Calculated properties

monoclinic AuGa8Sb (C2, No. 5) was studied in r2SCAN, where its density of states N(E) averaged over approximately EF ± 0.4 eV equals 0.375 states/eV per atom.

tetragonal Al3CuNiPt (P4mm, No. 99) was studied in PBEsol, where its density of states N(E) averaged over approximately EF ± 0.4 eV equals 0.304 states/eV per atom.

Within PBE, L12 Ni3Pt is found to have a density of states N(E) averaged over approximately EF ± 0.4 eV of 1.491 states/eV per atom, a spin polarization near EF of -50.22 % and a maximum site-projected spin moment of 0.685 μB.

orthorhombic MoN2Nb (Pmm2, No. 25) was studied in PW91, where its density of states N(E) averaged over approximately EF ± 0.4 eV equals 0.395 states/eV per atom.

Within LDA, S substituting for P (SP) in hexagonal MoP (P6_3/mmc, No. 194) (25% S) is found to have a density of states N(E) averaged over approximately EF ± 0.4 eV of 0.429 states/eV per atom.

Within PBE, Ga substituting for Ge (site 2 of 2) in PtPdGeSi (Pm) (25% Ga) is found to have a density of states N(E) averaged over approximately EF ± 0.4 eV of 0.262 states/eV per atom.

A neutral Ni-on-Fe antisite (NiFe) (next to 6 Fe and 6 Ni) in orthorhombic FeNi (Fmmm, No. 69) (32-atom cell) was studied in r2SCAN, where its density of states N(E) averaged over approximately EF ± 0.4 eV equals 0.727 states/eV per atom, its spin polarization near EF equals -62.91 %, its M_tot per cell equals 53.44 μB and its maximum site-projected spin moment equals 2.961 μB.

Within PBEsol, a neutral O vacancy (VO) (next to 2 Nb and 1 Zr) in monoclinic ordered Hf0.5Zr0.5NbO4 (Pm, No. 6) (24-atom cell) is found to have a density of states N(E) averaged over approximately EF ± 0.4 eV of 0.416 states/eV per atom.

Li substituting for Ag (LiAg) in L12 AgAu3 (1 in 8) was studied in LDA, where its density of states N(E) averaged over approximately EF ± 0.4 eV equals 0.280 states/eV per atom.

Ge substituting for Si (GeSi) (next to 4 Hf and 4 Si) in ZrSi2-type HfSi2 (5% Ge) was studied in LDA, where its density of states N(E) averaged over approximately EF ± 0.4 eV equals 0.251 states/eV per atom.

Within LDA, Al substituting for Cu in Sn3CuO4 (P4mm) (1 in 4) is found to have a density of states N(E) averaged over approximately EF ± 0.4 eV of 0.156 states/eV per atom.

Li substituting for Au (LiAu) in orthorhombic AuLa (Cmcm, No. 63) (under -0.5% of biaxial strain in the (001) plane, 1 in 12) was studied in r2SCAN, where its density of states N(E) averaged over approximately EF ± 0.4 eV equals 0.771 states/eV per atom.

Zn substituting for Fe (ZnFe) in tetragonal CoFeNi (I4mm, No. 107) (11.1% Zn) was studied in PBEsol, where its density of states N(E) averaged over approximately EF ± 0.4 eV equals 1.089 states/eV per atom, its spin polarization near EF equals -52.04 %, its M_tot per cell equals 39.67 μB and its maximum site-projected spin moment equals 2.475 μB.

Within PBE+D3(BJ), a neutral Pt-on-Ti antisite (PtTi) in trigonal PtS4Ti (P-3m1, No. 164) (24-atom cell) (remark: doubtful: the average over energy may be far from the value at the Fermi level itself, and can even change the other way) is found to have a density of states N(E) averaged over approximately EF ± 0.4 eV of 0.188 states/eV per atom.

rhombohedral C5Ti4W (R-3m, No. 166) was studied in PBEsol, where its density of states N(E) averaged over approximately EF ± 0.4 eV equals 0.255 states/eV per atom.

A neutral Ge vacancy in W5Ge3 (P63/mcm) (32-atom cell) was studied in PBE, where its density of states N(E) averaged over approximately EF ± 0.4 eV equals 0.636 states/eV per atom.

trigonal CHfW (P3m1, No. 156) was studied in r2SCAN (remark: doubtful: the average over energy may be far from the value at the Fermi level itself, and can even change the other way), where its density of states N(E) averaged over approximately EF ± 0.4 eV equals 0.310 states/eV per atom.

S substituting for As in GaAlNAs (P3m1) (11.1% S) was studied in PBEsol, where its density of states N(E) averaged over approximately EF ± 0.4 eV equals 0.110 states/eV per atom.

Ta2NbVN4 (Cm) was studied in r2SCAN, where its density of states N(E) averaged over approximately EF ± 0.4 eV equals 0.089 states/eV per atom.

Within r2SCAN, Se substituting for As in pyrite-type SiAs2 (Pa-3) (1 in 16) is found to have a density of states N(E) averaged over approximately EF ± 0.4 eV of 0.165 states/eV per atom.

Within r2SCAN, monoclinic MoSi4Ti (P2/c, No. 13) is found to have a density of states N(E) averaged over approximately EF ± 0.4 eV of 0.366 states/eV per atom.

As substituting for Si in C54 TiSi2 (Fddd) (under +2.4% of biaxial strain in the (001) plane, 1 in 24) was studied in PBE, where its density of states N(E) averaged over approximately EF ± 0.4 eV equals 0.350 states/eV per atom.

Within vdW-DF, tetragonal O6RuSr2Zr (I4/m, No. 87) is found to have a density of states N(E) averaged over approximately EF ± 0.4 eV of 0.289 states/eV per atom, a spin polarization near EF of -66.25 % and a maximum site-projected spin moment of 1.349 μB.

Within rVV10, Bi substituting for Se (BiSe) in pyrite-type PdSe2 (1 in 16) is found to have a density of states N(E) averaged over approximately EF ± 0.4 eV of 0.565 states/eV per atom.

ZrS (P4/nmm) was studied in LDA, where its density of states N(E) averaged over approximately EF ± 0.4 eV equals 0.579 states/eV per atom.

YB2C2 (P4/mbm) was studied in r2SCAN, where its density of states N(E) averaged over approximately EF ± 0.4 eV equals 0.166 states/eV per atom.

Within r2SCAN+D3(BJ)-ATM, As substituting for Ge (AsGe) in monoclinic ordered TaWGe0.5Si3.5 (Cm, No. 8) (1 in 4) is found to have a density of states N(E) averaged over approximately EF ± 0.4 eV of 0.219 states/eV per atom.

Within PBEsol, Au substituting for Tl (site 2 of 3) in Th3Tl5 (Cmcm) (1 in 20) is found to have a density of states N(E) averaged over approximately EF ± 0.4 eV of 0.632 states/eV per atom.

Within PBE+D3(BJ), Cl substituting for Se (site 2 of 4) in Pt5S2Se8 (P-3m1) (1 in 32) is found to have a density of states N(E) averaged over approximately EF ± 0.4 eV of 0.259 states/eV per atom.

trigonal ordered HfSe1.5Te0.5 (P3m1, No. 156) was studied in TPSS, where its density of states N(E) averaged over approximately EF ± 0.4 eV equals 0.168 states/eV per atom.

Within r2SCAN, monoclinic CN3Nb3SiZr2 (Cm, No. 8) is found to have a density of states N(E) averaged over approximately EF ± 0.4 eV of 0.359 states/eV per atom.

As substituting for C in CSi5 (C2/m) (1 in 6) was studied in GFN1-xTB (tight binding), where its density of states N(E) averaged over approximately EF ± 0.4 eV equals 0.185 states/eV per atom.